Relaxed structures from a DFT study of these cases:
- W on Ga's site with added H near the interface of amorphous Al2O3 on β-Ga2O3(-201)
- W on Ga's site near the interface of amorphous Al2O3 on β-Ga2O3(-201)

They can include metastable forms and reference structures, such as a clean host or a free molecule. Learned potentials proposed many of the starting structures, and made any amorphous part.

A periodic cell (Al48Ga59HO162W, charge +1, net moment 1 μB), relaxed in HSE06:
271
Lattice="10.5862 0 0 0.3246 10.5813 0 0 0 25.3893" pbc="T T T"
Al 0.462 9.94 0.02
Ga 5.971 8.689 0.114
Ga 3.675 6.664 0.207
Ga 9.876 2.26 0.343
Ga 7.833 0.15 0.416
Ga 1.686 4.241 0.43
O 3.371 4.862 0.815
O 5.445 6.95 0.773
O 7.604 9.085 1.029
O 0.984 2.678 1.077
O 0.396 5.52 1.067
O 4.763 9.958 1.101
O 9.593 0.473 1.172
O 3.883 1.913 1.233
O 6.208 4.02 1.152
O 8.392 6.138 1.16
O 6.652 1.438 1.258
O 2.614 7.693 1.287
O 10.487 8.497 1.311
O 1.846 10.432 1.313
O 8.819 3.388 1.414
Ga 6.455 5.892 2.001
Ga 4.339 3.767 2.068
Ga 3.215 9.283 2.148
Ga 2.075 1.607 2.221
Ga 1.037 7.192 2.232
Ga 8.691 8.032 2.174
Ga 5.069 0.8 2.403
Ga 7.27 2.905 2.467
Ga 9.38 4.951 2.466
Ga 10.842 10.117 2.616
O 4.937 5.318 3.109
O 7.118 7.368 3.14
O 2.762 3.218 3.152
O 3.316 0.393 3.291
O 5.506 2.531 3.324
O 9.894 6.721 3.255
O 7.669 4.642 3.353
O 2.068 6.041 3.429
O 4.283 8.198 3.417
O 1.483 8.839 3.4
O 9.257 9.457 3.448
O 0.623 1.083 3.48
O 6.452 10.267 3.507
O 8.32 1.776 3.6
O 10.517 3.94 3.572
Ga 3.784 6.503 3.93
Ga 5.987 8.544 3.991
Ga 7.792 0.11 4.141
Ga 10.006 2.272 4.133
Ga 1.657 4.364 4.051
Ga 3.201 0.525 5.141
Ga 9.762 6.888 5.118
Ga 5.389 2.651 5.175
Ga 7.572 4.77 5.194
Ga 1.384 8.962 5.228
O 4.896 0.97 5.713
O 7.078 3.091 5.747
O 9.268 5.221 5.732
O 0.85 7.294 5.744
O 3.677 6.606 5.849
O 3.063 9.444 5.751
O 4.238 3.837 5.94
O 1.501 4.491 5.924
O 6.429 5.962 5.948
O 5.873 8.714 5.882
O 7.693 0.263 5.987
O 2.074 1.715 5.967
O 9.878 2.395 5.989
O 8.625 8.056 5.957
O 10.81 10.163 6.002
Ga 4.867 5.383 6.914
Ga 1.909 6.233 6.924
Ga 7.064 7.497 6.939
Ga 4.113 8.357 6.905
Ga 0.509 1.149 6.968
Ga 8.111 2.038 7
Ga 2.69 3.25 6.952
Ga 10.296 4.153 6.973
Ga 9.234 9.599 6.972
Ga 6.261 10.492 6.954
O 5.283 7.141 7.947
O 9.317 0.789 7.999
O 6.554 1.45 7.998
O 0.919 2.914 7.986
O 8.739 3.583 8.009
O 3.107 5.026 7.96
O 0.36 5.671 8.005
O 2.545 7.771 7.951
O 7.46 9.241 7.983
O 4.721 9.904 7.961
O 1.551 0.093 8.222
O 3.724 2.205 8.223
O 5.905 4.319 8.193
O 8.082 6.441 8.231
O 10.269 8.539 8.23
Ga 1.394 8.981 8.694
Ga 3.255 0.512 8.761
Ga 5.415 2.651 8.776
Ga 7.58 4.77 8.789
Ga 9.781 6.858 8.779
Ga 9.191 0.916 9.844
Ga 0.774 3.047 9.833
Ga 2.995 5.114 9.804
Ga 5.173 7.303 9.791
Ga 7.351 9.383 9.835
O 4.711 5.574 10.317
O 0.301 1.361 10.395
O 2.468 3.476 10.403
O 6.845 7.715 10.419
O 9.045 9.811 10.404
O 4.039 8.607 10.525
O 5.891 0.024 10.614
O 3.117 0.673 10.636
O 8.036 2.11 10.632
O 10.189 4.212 10.64
O 1.325 9.054 10.585
O 5.294 2.785 10.653
O 7.47 4.899 10.671
O 1.761 6.259 10.686
O 9.669 6.997 10.665
H 3.652 6.776 11.258
Ga 1.355 0.33 11.611
Ga 4.696 10.06 11.638
Ga 6.497 1.547 11.658
Ga 3.526 2.431 11.652
Ga 8.643 3.634 11.662
Ga 5.699 4.532 11.671
Ga 10.751 5.704 11.715
Ga 7.856 6.641 11.696
W 2.499 7.798 11.674
Ga 10.043 8.732 11.652
O 1.984 1.822 12.64
O 4.101 4.015 12.616
O 10.721 10.27 12.583
O 4.73 1.188 12.722
O 6.918 3.305 12.738
O 6.267 6.087 12.662
O 8.511 8.172 12.662
O 2.893 9.588 12.665
O 7.528 0.434 12.834
O 9.706 2.558 12.83
O 9.091 5.421 12.782
O 0.706 7.514 12.792
O 5.669 8.899 12.832
O 1.283 4.672 12.867
O 3.38 6.896 13.24
Ga 9.227 0.875 13.356
Ga 0.801 2.99 13.408
Ga 7.354 9.353 13.431
Ga 2.942 5.1 13.531
Ga 5.176 7.271 13.531
Al 4.664 1.207 14.541
Al 6.883 3.381 14.55
Al 2.783 9.739 14.464
Al 9.132 5.497 14.617
Al 0.557 7.641 14.648
O 4.444 10.147 14.93
O 6.294 1.757 14.991
O 1.285 0.265 15.125
O 8.545 3.874 15.067
O 0.184 5.971 15.119
O 9.081 0.967 15.184
O 0.728 2.915 15.228
O 5.663 4.53 15.224
O 2.137 8.266 15.198
O 2.867 5.011 15.317
O 8.002 6.673 15.322
O 7.253 9.49 15.265
O 3.522 2.307 15.37
O 5.347 7.371 15.354
O 9.969 8.757 15.407
Al 1.84 1.713 16.021
Al 6.438 6.061 15.955
Al 7.297 0.683 16.128
Al 9.636 2.738 16.222
Al 4.06 3.877 16.152
Al 5.563 9.058 16.196
Al 10.48 10.358 16.194
Al 1.357 5.15 16.491
Al 8.448 8.297 16.452
O 5.623 0.14 17.049
O 7.963 2.273 17.043
Al 2.326 8.326 17.01
O 0.099 1.381 17.122
O 10.479 4.173 17.196
O 8.709 10.212 17.244
O 1.484 6.79 17.348
O 3.943 9.058 17.263
O 6.932 5.241 17.415
O 6.75 8.089 17.358
O 2.59 1.034 17.549
O 2.651 4.176 17.474
O 1.024 9.48 17.456
O 5.093 3.515 17.689
O 9.3 7.187 17.713
Al 4.081 0.147 17.925
Al 6.979 3.396 18.103
Al 1.06 0.442 18.3
Al 8.212 5.934 18.385
Al 0.315 7.405 18.707
Al 7.79 0.519 18.845
Al 3.817 4.116 18.762
Al 10.215 4.092 18.931
O 8.465 4.24 18.987
Al 6.627 8.26 19.135
O 6.629 1.902 19.165
O 10.69 5.737 19.564
O 2.109 7.907 19.605
O 4.367 0.441 19.667
O 4.174 5.567 19.678
O 7.48 6.795 19.736
O 4.921 8.339 19.717
O 7.548 9.62 19.72
O 9.147 0.676 19.896
O 0.464 2.86 19.859
O 10.304 8.578 19.926
O 1.165 0.169 19.962
O 3.485 2.929 20.019
Al 3.606 7.179 20.131
Al 5.218 2.061 20.284
Al 1.933 3.057 20.829
Al 1.233 9.1 20.846
Al 4.412 9.712 20.799
Al 10.526 1.265 20.917
Al 9.063 9.593 20.88
O 5.808 3.716 20.967
Al 0.319 5.809 21.314
Al 5.029 5.297 21.35
Al 7.985 6.486 21.411
O 1.659 4.65 21.669
O 9.236 5.227 21.843
O 4.09 6.86 21.81
O 2.913 9.415 21.762
O 8.651 8.021 21.927
O 10.599 10.229 21.924
O 5.41 1.469 21.974
O 1.56 1.816 21.96
O 0.909 7.311 21.996
O 6.405 6.236 22.086
O 5.538 9.318 22.087
O 9.489 2.2 22.242
O 8.146 10.53 22.33
Al 6.161 0.062 22.752
Al 5.605 3.129 22.761
O 4.286 4.401 22.765
Al 5.482 7.644 22.828
Al 8.886 3.724 22.905
Al 9.26 0.64 23.219
Al 2.646 4.756 23.166
O 7.188 3.692 23.49
Al 3.103 9.406 23.553
Al 1.732 1.716 23.681
Al 0.978 7.368 23.728
Al 8.626 8.298 23.671
O 6.917 7.971 23.986
O 3.05 0.527 24.098
O 2.054 3.406 24.146
O 2.191 6.129 24.211
O 9.865 7.042 24.236
O 4.265 8.157 24.187
O 1.526 8.947 24.26
O 0.234 1.025 24.361
O 5.267 2.413 24.405
O 9.744 4.144 24.414
O 9.415 9.727 24.407
O 6.193 10.497 24.503
O 8.259 1.671 24.68
Al 4.485 0.97 25.139
Al 6.814 2.872 25.141
Al 9.582 5.659 25.292

A periodic cell (Al48Ga59HO162W, net moment 2 μB), relaxed in HSE06:
271
Lattice="10.5862 0 0 0.3246 10.5813 0 0 0 25.3893" pbc="T T T"
Al 0.463 9.939 0.025
Ga 5.97 8.688 0.117
Ga 3.673 6.662 0.216
Ga 9.874 2.257 0.349
Ga 7.833 0.149 0.419
Ga 1.685 4.239 0.438
O 3.372 4.859 0.812
O 5.446 6.946 0.768
O 7.607 9.081 1.022
O 0.984 2.671 1.072
O 0.398 5.519 1.065
O 4.763 9.957 1.1
O 9.593 0.471 1.171
O 3.882 1.911 1.234
O 6.203 4.019 1.153
O 8.392 6.136 1.159
O 6.651 1.438 1.256
O 2.61 7.695 1.285
O 10.487 8.496 1.311
O 1.846 10.43 1.313
O 8.809 3.389 1.405
Ga 6.45 5.889 2.007
Ga 4.338 3.765 2.074
Ga 2.073 1.604 2.225
Ga 1.036 7.193 2.243
Ga 8.689 8.03 2.179
Ga 3.213 9.28 2.158
Ga 5.064 0.798 2.412
Ga 7.266 2.903 2.474
Ga 9.373 4.951 2.473
Ga 10.841 10.113 2.622
O 2.756 3.217 3.143
O 4.932 5.317 3.106
O 7.113 7.368 3.134
O 3.313 0.391 3.292
O 5.501 2.529 3.325
O 7.66 4.641 3.35
O 9.89 6.719 3.255
O 2.071 6.032 3.418
O 4.287 8.19 3.407
O 1.482 8.837 3.404
O 9.252 9.457 3.442
O 0.62 1.083 3.475
O 6.455 10.259 3.499
O 8.324 1.767 3.588
O 10.518 3.929 3.556
Ga 3.781 6.499 3.944
Ga 5.985 8.54 4.002
Ga 7.79 0.107 4.149
Ga 10.004 2.269 4.141
Ga 1.654 4.36 4.056
Ga 9.754 6.879 5.13
Ga 3.196 0.522 5.151
Ga 5.379 2.65 5.185
Ga 7.555 4.767 5.199
Ga 1.381 8.955 5.242
O 4.897 0.961 5.7
O 7.08 3.075 5.727
O 9.26 5.202 5.705
O 0.851 7.279 5.724
O 3.067 9.432 5.735
O 3.67 6.604 5.846
O 4.224 3.838 5.932
O 1.493 4.48 5.917
O 6.412 5.962 5.937
O 8.613 8.052 5.949
O 5.87 8.711 5.882
O 7.69 0.257 5.989
O 2.066 1.711 5.966
O 9.873 2.386 5.989
O 10.799 10.16 5.993
Ga 4.851 5.382 6.931
Ga 1.895 6.229 6.938
Ga 7.053 7.488 6.95
Ga 4.103 8.354 6.922
Ga 0.505 1.138 6.982
Ga 8.101 2.03 7.008
Ga 2.68 3.254 6.965
Ga 10.283 4.14 6.97
Ga 9.23 9.587 6.984
Ga 6.256 10.487 6.961
O 5.278 7.136 7.949
O 2.527 7.781 7.931
O 4.711 9.907 7.948
O 9.313 0.782 8.001
O 6.541 1.447 7.993
O 0.914 2.906 7.986
O 8.728 3.575 7.998
O 3.095 5.028 7.961
O 0.326 5.664 7.96
O 7.455 9.235 7.984
O 5.92 4.291 8.148
O 1.546 0.068 8.215
O 3.719 2.193 8.209
O 8.084 6.426 8.214
O 10.264 8.519 8.218
Ga 1.38 8.961 8.739
Ga 3.243 0.504 8.764
Ga 5.4 2.651 8.78
Ga 7.572 4.763 8.79
Ga 9.782 6.842 8.796
Ga 0.787 3.048 9.843
Ga 2.954 5.179 9.834
Ga 5.167 7.264 9.818
Ga 7.344 9.371 9.844
Ga 9.197 0.913 9.855
O 4.748 5.508 10.242
O 0.307 1.361 10.398
O 2.481 3.493 10.395
O 6.85 7.698 10.412
O 9.035 9.813 10.407
O 1.612 6.295 10.485
O 4.066 8.572 10.521
O 5.889 0.016 10.619
O 3.122 0.67 10.627
O 8.039 2.106 10.637
O 5.296 2.772 10.65
O 10.181 4.205 10.628
O 1.258 9.087 10.6
O 7.468 4.888 10.664
O 9.615 6.995 10.664
H 3.562 6.6 11.338
Ga 1.36 0.304 11.616
Ga 3.525 2.441 11.649
Ga 4.679 10.035 11.629
Ga 6.491 1.542 11.655
Ga 8.646 3.642 11.661
Ga 5.693 4.54 11.657
Ga 0.194 5.721 11.666
Ga 7.868 6.646 11.696
W 2.501 7.784 11.684
Ga 10.058 8.737 11.652
O 1.983 1.832 12.629
O 4.107 4.026 12.616
O 10.714 10.284 12.606
O 4.732 1.195 12.722
O 6.917 3.308 12.735
O 6.273 6.093 12.656
O 8.514 8.182 12.668
O 2.907 9.624 12.675
O 7.529 0.456 12.848
O 9.713 2.581 12.839
O 1.303 4.701 12.845
O 9.098 5.414 12.774
O 0.668 7.515 12.791
O 5.684 8.918 12.843
Ga 9.233 0.898 13.355
Ga 0.82 3.021 13.391
O 3.413 6.938 13.356
Ga 7.366 9.367 13.429
Ga 2.963 5.161 13.509
Ga 5.188 7.287 13.532
Al 4.67 1.204 14.531
Al 6.883 3.38 14.537
Al 2.796 9.732 14.457
Al 9.142 5.492 14.601
Al 0.551 7.643 14.626
O 6.297 1.76 15.002
O 4.453 10.147 14.951
O 1.295 0.256 15.139
O 8.542 3.875 15.073
O 0.189 5.973 15.124
O 9.089 0.979 15.19
O 0.731 2.91 15.217
O 5.667 4.527 15.225
O 2.118 8.277 15.206
O 2.855 4.984 15.304
O 8.02 6.667 15.328
O 7.268 9.499 15.27
O 3.53 2.299 15.375
O 5.384 7.379 15.367
O 9.973 8.76 15.412
Al 6.452 6.053 15.941
Al 1.848 1.714 16.013
Al 7.31 0.682 16.124
Al 4.059 3.878 16.139
Al 9.643 2.734 16.211
Al 5.578 9.059 16.197
Al 10.499 10.36 16.183
Al 8.458 8.302 16.447
Al 1.365 5.154 16.476
Al 2.329 8.327 16.998
O 5.638 0.137 17.067
O 0.109 1.382 17.124
O 7.973 2.268 17.059
O 10.488 4.171 17.192
O 8.72 10.217 17.249
O 3.947 9.055 17.273
O 6.932 5.247 17.417
O 1.499 6.79 17.359
O 6.771 8.102 17.369
O 2.656 4.182 17.478
O 1.027 9.475 17.469
O 2.597 1.037 17.552
O 5.098 3.517 17.689
O 9.31 7.192 17.718
Al 4.087 0.146 17.921
Al 6.983 3.402 18.097
Al 1.069 0.441 18.296
Al 8.213 5.944 18.38
Al 0.323 7.414 18.703
Al 7.797 0.532 18.833
Al 3.823 4.121 18.757
Al 10.221 4.101 18.923
O 8.471 4.253 18.987
Al 6.638 8.273 19.136
O 6.634 1.913 19.173
O 10.699 5.742 19.565
O 2.115 7.912 19.624
O 4.369 0.446 19.669
O 4.182 5.569 19.683
O 7.486 6.804 19.737
O 4.931 8.343 19.723
O 7.554 9.634 19.726
O 9.148 0.685 19.899
O 0.465 2.871 19.865
O 10.309 8.583 19.931
O 1.167 0.178 19.963
O 3.491 2.938 20.022
Al 3.615 7.182 20.13
Al 5.221 2.065 20.285
Al 1.937 3.064 20.828
Al 1.237 9.108 20.846
Al 4.416 9.716 20.799
Al 10.527 1.273 20.914
Al 9.066 9.604 20.877
O 5.813 3.719 20.977
Al 0.324 5.814 21.313
Al 5.033 5.3 21.354
Al 7.99 6.493 21.41
O 1.664 4.655 21.673
O 9.239 5.232 21.845
O 4.096 6.865 21.812
O 2.918 9.425 21.767
O 8.653 8.028 21.929
O 10.603 10.238 21.924
O 5.411 1.472 21.977
O 1.565 1.824 21.962
O 0.909 7.313 22.003
O 6.41 6.241 22.087
O 5.543 9.322 22.088
O 9.492 2.206 22.244
O 8.149 10.538 22.332
Al 6.164 0.067 22.753
Al 5.608 3.132 22.766
O 4.29 4.407 22.772
Al 5.485 7.649 22.829
Al 8.888 3.73 22.907
Al 9.265 0.644 23.221
Al 2.648 4.759 23.172
O 7.191 3.694 23.496
Al 3.105 9.411 23.557
Al 1.734 1.72 23.684
Al 0.979 7.37 23.734
Al 8.628 8.299 23.674
O 6.919 7.973 23.987
O 3.052 0.532 24.101
O 2.054 3.409 24.149
O 2.197 6.134 24.212
O 9.866 7.043 24.24
O 4.269 8.163 24.187
O 1.529 8.95 24.261
O 0.237 1.025 24.361
O 5.272 2.413 24.407
O 9.747 4.149 24.411
O 9.419 9.727 24.406
O 6.195 10.498 24.503
O 8.262 1.669 24.68
Al 4.489 0.969 25.145
Al 6.818 2.873 25.149
Al 9.584 5.659 25.296

A periodic cell (Al48Ga59HO162W, charge -1, net moment 1 μB), relaxed in HSE06:
271
Lattice="10.5862 0 0 0.3246 10.5813 0 0 0 25.3893" pbc="T T T"
Al 0.464 9.933 0.024
Ga 5.969 8.687 0.113
Ga 3.676 6.655 0.217
Ga 9.875 2.25 0.347
Ga 7.832 0.15 0.415
Ga 1.687 4.232 0.442
O 3.378 4.852 0.794
O 5.449 6.943 0.752
O 0.405 5.516 1.048
O 7.612 9.077 1.005
O 0.986 2.661 1.058
O 6.204 4.018 1.141
O 8.395 6.133 1.144
O 4.765 9.958 1.084
O 9.592 0.469 1.161
O 6.654 1.44 1.237
O 3.885 1.907 1.224
O 2.608 7.698 1.268
O 10.491 8.499 1.296
O 1.846 10.428 1.302
O 8.803 3.389 1.382
Ga 6.452 5.887 2.001
Ga 4.34 3.763 2.07
Ga 2.074 1.601 2.223
Ga 1.039 7.194 2.239
Ga 8.69 8.029 2.175
Ga 3.213 9.278 2.155
Ga 5.062 0.797 2.411
Ga 7.267 2.902 2.47
Ga 9.371 4.952 2.467
Ga 10.841 10.113 2.62
O 2.753 3.219 3.125
O 4.932 5.317 3.091
O 7.113 7.368 3.119
O 9.892 6.72 3.242
O 3.312 0.387 3.283
O 5.502 2.526 3.315
O 7.66 4.639 3.339
O 2.075 6.03 3.405
O 4.289 8.186 3.393
O 1.485 8.835 3.394
O 9.251 9.457 3.429
O 0.619 1.083 3.465
O 10.521 3.925 3.54
O 6.458 10.255 3.483
O 8.328 1.763 3.574
Ga 3.785 6.496 3.947
Ga 5.986 8.536 4.002
Ga 7.789 0.106 4.149
Ga 10.005 2.268 4.143
Ga 1.656 4.361 4.055
Ga 3.195 0.522 5.149
Ga 9.752 6.88 5.124
Ga 5.379 2.65 5.181
Ga 7.555 4.767 5.194
Ga 1.381 8.954 5.238
O 4.899 0.959 5.694
O 7.082 3.073 5.721
O 9.262 5.2 5.699
O 0.851 7.277 5.719
O 3.068 9.431 5.73
O 3.668 6.606 5.847
O 4.221 3.838 5.925
O 1.489 4.48 5.915
O 6.41 5.964 5.93
O 8.612 8.054 5.946
O 5.868 8.714 5.881
O 7.69 0.259 5.987
O 2.063 1.71 5.962
O 9.871 2.386 5.988
O 10.798 10.161 5.988
Ga 4.851 5.382 6.926
Ga 1.894 6.229 6.939
Ga 7.053 7.489 6.947
Ga 4.102 8.355 6.924
Ga 0.504 1.136 6.981
Ga 8.1 2.031 7.009
Ga 2.679 3.253 6.962
Ga 10.282 4.141 6.971
Ga 9.231 9.587 6.982
Ga 6.255 10.487 6.962
O 2.528 7.779 7.938
O 9.313 0.78 8.003
O 6.542 1.445 7.998
O 0.913 2.904 7.988
O 8.728 3.574 8.004
O 3.094 5.024 7.96
O 0.327 5.664 7.966
O 5.279 7.135 7.95
O 7.456 9.236 7.986
O 4.71 9.906 7.954
O 1.542 0.07 8.223
O 3.716 2.196 8.213
O 5.916 4.294 8.152
O 8.08 6.429 8.22
O 10.262 8.522 8.227
Ga 1.381 8.96 8.745
Ga 3.242 0.505 8.767
Ga 5.399 2.651 8.782
Ga 7.571 4.763 8.793
Ga 9.78 6.843 8.799
Ga 0.784 3.048 9.841
Ga 2.952 5.176 9.829
Ga 5.165 7.267 9.814
Ga 7.342 9.372 9.843
Ga 9.194 0.914 9.853
O 4.743 5.512 10.255
O 0.301 1.365 10.414
O 2.475 3.494 10.409
O 6.845 7.702 10.427
O 9.03 9.817 10.423
O 1.618 6.294 10.503
O 4.063 8.572 10.532
O 5.889 0.014 10.631
O 3.12 0.673 10.637
O 10.181 4.203 10.641
O 1.254 9.09 10.612
O 8.039 2.104 10.651
O 5.293 2.774 10.659
O 7.465 4.89 10.674
O 9.614 6.995 10.675
H 3.566 6.607 11.356
Ga 1.357 0.304 11.619
Ga 4.676 10.034 11.63
Ga 6.488 1.543 11.657
Ga 3.522 2.441 11.653
Ga 8.643 3.642 11.664
Ga 5.69 4.541 11.661
Ga 0.193 5.721 11.668
Ga 7.866 6.646 11.701
W 2.501 7.786 11.696
Ga 10.057 8.738 11.656
O 1.983 1.828 12.646
O 4.107 4.023 12.631
O 10.713 10.282 12.624
O 4.729 1.196 12.734
O 6.915 3.309 12.746
O 6.274 6.09 12.673
O 8.516 8.18 12.683
O 2.905 9.626 12.687
O 9.097 5.415 12.787
O 0.667 7.517 12.804
O 7.521 0.461 12.865
O 9.706 2.587 12.857
O 1.297 4.704 12.861
O 5.676 8.922 12.859
Ga 9.229 0.899 13.355
Ga 0.817 3.02 13.394
O 3.408 6.939 13.374
Ga 7.363 9.366 13.428
Ga 2.961 5.161 13.512
Ga 5.184 7.286 13.535
Al 4.667 1.207 14.535
Al 6.88 3.382 14.54
Al 2.793 9.733 14.463
Al 9.14 5.493 14.605
Al 0.55 7.644 14.628
O 6.293 1.764 15.017
O 4.449 10.152 14.966
O 8.536 3.878 15.089
O 0.185 5.976 15.137
O 1.292 0.255 15.152
O 9.087 0.982 15.197
O 0.729 2.911 15.225
O 5.664 4.527 15.237
O 2.115 8.28 15.215
O 2.852 4.985 15.312
O 8.02 6.667 15.341
O 7.266 9.499 15.275
O 3.529 2.299 15.385
O 5.382 7.38 15.376
O 9.973 8.76 15.42
Al 6.449 6.053 15.946
Al 1.846 1.716 16.017
Al 7.311 0.678 16.123
Al 4.056 3.879 16.142
Al 9.642 2.732 16.213
Al 5.578 9.06 16.199
Al 10.499 10.361 16.184
Al 8.457 8.302 16.448
Al 1.362 5.153 16.477
Al 2.327 8.327 17.003
O 5.64 0.134 17.077
O 0.106 1.382 17.131
O 7.976 2.263 17.074
O 10.486 4.172 17.197
O 3.945 9.054 17.279
O 8.721 10.215 17.25
O 6.927 5.248 17.425
O 1.5 6.789 17.365
O 6.773 8.102 17.373
O 2.652 4.181 17.484
O 1.024 9.472 17.476
O 2.595 1.037 17.557
O 5.096 3.514 17.695
O 9.31 7.192 17.722
Al 4.085 0.145 17.922
Al 6.982 3.403 18.102
Al 1.066 0.44 18.299
Al 8.21 5.947 18.381
Al 0.323 7.416 18.703
Al 7.8 0.539 18.827
Al 3.821 4.121 18.759
Al 10.221 4.104 18.926
O 8.471 4.257 18.991
Al 6.64 8.279 19.137
O 6.634 1.915 19.178
O 10.702 5.745 19.566
O 2.116 7.914 19.623
O 4.367 0.449 19.668
O 4.182 5.572 19.679
O 7.487 6.809 19.738
O 4.932 8.346 19.718
O 7.557 9.64 19.723
O 9.155 0.689 19.89
O 0.466 2.874 19.865
O 10.309 8.585 19.929
O 1.171 0.178 19.965
O 3.489 2.94 20.025
Al 3.617 7.186 20.127
Al 5.219 2.068 20.283
Al 1.936 3.067 20.831
Al 1.237 9.107 20.849
Al 4.418 9.719 20.797
Al 10.53 1.274 20.914
Al 9.067 9.609 20.877
O 5.812 3.723 20.971
Al 0.324 5.817 21.314
Al 5.034 5.302 21.352
Al 7.991 6.497 21.411
O 1.665 4.658 21.672
O 9.239 5.235 21.837
O 4.1 6.868 21.805
O 2.921 9.426 21.764
O 8.654 8.032 21.928
O 10.604 10.239 21.919
O 5.41 1.474 21.971
O 1.565 1.824 21.961
O 0.909 7.319 21.998
O 6.411 6.241 22.084
O 5.554 9.323 22.074
O 9.494 2.207 22.234
O 8.152 10.549 22.318
Al 6.169 0.069 22.746
Al 5.609 3.132 22.764
O 4.29 4.407 22.765
Al 5.487 7.654 22.826
Al 8.889 3.729 22.901
Al 9.264 0.647 23.221
Al 2.65 4.758 23.173
O 7.193 3.693 23.487
Al 3.107 9.414 23.556
Al 1.736 1.719 23.685
Al 0.983 7.371 23.731
Al 8.631 8.294 23.677
O 6.921 7.973 23.979
O 3.057 0.534 24.093
O 2.058 3.408 24.144
O 2.203 6.14 24.198
O 9.869 7.039 24.23
O 4.274 8.172 24.173
O 1.529 8.953 24.25
O 0.238 1.022 24.351
O 5.276 2.411 24.399
O 9.754 4.151 24.394
O 9.422 9.725 24.394
O 6.199 10.498 24.49
O 8.266 1.663 24.662
Al 4.495 0.965 25.143
Al 6.822 2.87 25.15
Al 9.589 5.654 25.289
